We ran a learned potential, on slabs that it relaxed and DFT didn't on full-Heusler Ru₂VGe and found that its weighted surface energy ⟨γ⟩ from the Wulff construction (slabs optimised with an ML potential, not with DFT) is 2.46 J m⁻², its area fraction of the dominant facet family in the Wulff shape (MLIP-relaxed slabs, no DFT relaxation) is 70 %, its Wulff shape flatness (MLIP-relaxed slabs, no DFT relaxation) is 1, its elongation of the Wulff construction from slabs optimized with a machine learning interatomic potential but not with DFT is 1 and its Wulff shape sphericity (MLIP-relaxed slabs, no DFT relaxation) is 0.95. We ran a learned potential, on slabs that it relaxed and DFT didn't on BaSr₄Zn₂HfN₆ (P4/nmm) and found that its weighted surface energy ⟨γ⟩ from the Wulff construction (slabs optimised with an ML potential, not with DFT) is 0.77 J m⁻², its area fraction of the dominant facet family in the Wulff shape (MLIP-relaxed slabs, no DFT relaxation) is 41 %, its Wulff shape flatness (MLIP-relaxed slabs, no DFT relaxation) is 1.45, its elongation of the Wulff construction from slabs optimized with a machine learning interatomic potential but not with DFT is 1 and its Wulff shape sphericity (MLIP-relaxed slabs, no DFT relaxation) is 0.85. When K₂Li₄SrGe₂₄P₂₄ (P4/m) is calculated with a learned potential, on slabs that it relaxed and DFT didn't, the weighted surface energy ⟨γ⟩ from the Wulff construction (slabs optimised with an ML potential, not with DFT) is 0.47 J m⁻², the area fraction of the dominant facet family in the Wulff shape (MLIP-relaxed slabs, no DFT relaxation) is 57 %, the Wulff shape flatness (MLIP-relaxed slabs, no DFT relaxation) is 1, the elongation of the Wulff construction from slabs optimized with a machine learning interatomic potential but not with DFT is 2.96 and the Wulff shape sphericity (MLIP-relaxed slabs, no DFT relaxation) is 0.81. When Ga₄SbAs₃ (P-43m) (face: (1 0 0)) is calculated with a learned potential, on slabs that it relaxed and DFT didn't, the weighted surface energy ⟨γ⟩ from the Wulff construction (slabs optimised with an ML potential, not with DFT) is 0.80 J m⁻², the area fraction of the dominant facet family in the Wulff shape (MLIP-relaxed slabs, no DFT relaxation) is 97 %, the Wulff shape flatness (MLIP-relaxed slabs, no DFT relaxation) is 1, the elongation of the Wulff construction from slabs optimized with a machine learning interatomic potential but not with DFT is 1, the Wulff shape sphericity (MLIP-relaxed slabs, no DFT relaxation) is 0.91 and the Wulff area fraction of {100} from slabs relaxed with a machine-learned potential and not with DFT is 3 %. When MgSeO₄·2H₂O (R3) is calculated with a learned potential, on slabs that it relaxed and DFT didn't, the weighted surface energy ⟨γ⟩ from the Wulff construction (slabs optimised with an ML potential, not with DFT) is 0.31 J m⁻², the area fraction of the dominant facet family in the Wulff shape (MLIP-relaxed slabs, no DFT relaxation) is 51 %, the Wulff shape flatness (MLIP-relaxed slabs, no DFT relaxation) is 1, the elongation of the Wulff construction from slabs optimized with a machine learning interatomic potential but not with DFT is 1.03 and the Wulff shape sphericity (MLIP-relaxed slabs, no DFT relaxation) is 0.90. When NdYC (R-3m) is calculated with a learned potential, on slabs that it relaxed and DFT didn't, the weighted surface energy ⟨γ⟩ from the Wulff construction (slabs optimised with an ML potential, not with DFT) is 0.96 J m⁻², the area fraction of the dominant facet family in the Wulff shape (MLIP-relaxed slabs, no DFT relaxation) is 34 %, the Wulff shape flatness (MLIP-relaxed slabs, no DFT relaxation) is 1.72, the elongation of the Wulff construction from slabs optimized with a machine learning interatomic potential but not with DFT is 1 and the Wulff shape sphericity (MLIP-relaxed slabs, no DFT relaxation) is 0.87. We ran a learned potential, on slabs that it relaxed and DFT didn't on Li₂CoNiAl₄ (P4/mmm) (face: (0 0 1)) and found that its weighted surface energy ⟨γ⟩ from the Wulff construction (slabs optimised with an ML potential, not with DFT) is 1.35 J m⁻², its area fraction of the dominant facet family in the Wulff shape (MLIP-relaxed slabs, no DFT relaxation) is 37 %, its Wulff shape flatness (MLIP-relaxed slabs, no DFT relaxation) is 1.19, its elongation of the Wulff construction from slabs optimized with a machine learning interatomic potential but not with DFT is 1, its Wulff shape sphericity (MLIP-relaxed slabs, no DFT relaxation) is 0.92 and its Wulff area fraction of {001} from slabs relaxed with a machine-learned potential and not with DFT is 17 %. We ran a learned potential, on slabs that it relaxed and DFT didn't on α-Al2S3 (P61) and found that its weighted surface energy ⟨γ⟩ from the Wulff construction (slabs optimised with an ML potential, not with DFT) is 0.68 J m⁻², its area fraction of the dominant facet family in the Wulff shape (MLIP-relaxed slabs, no DFT relaxation) is 66 %, its Wulff shape flatness (MLIP-relaxed slabs, no DFT relaxation) is 1, its elongation of the Wulff construction from slabs optimized with a machine learning interatomic potential but not with DFT is 1.33 and its Wulff shape sphericity (MLIP-relaxed slabs, no DFT relaxation) is 0.94.